| Crystal | System | Functional | Remark | Pt 4f7/2 binding energy (referenced to the Fermi level, calibrated to one measured line) [eV] | Pt 4f7/2 CLS relative to the substrate component [eV] |
|---|---|---|---|---|---|
| clean (111) surface of platinum | surface Pt atom (bonded to 9 Pt, and to N of the adsorbate; 0.1 Å above the adsorbate-free surface's top heavy atom; one of 2 alike) beside the adsorbed product of the step NH3 → NH2* + H* (NH3 dissociates at a bond to H), at a coverage of 0.94/nm² | PBEsol ΔSCF on r²SCAN+rVV10 geometries | the program warned about the relaxation's electronic state; the product may have lower forms | 71.32 | 0.25 |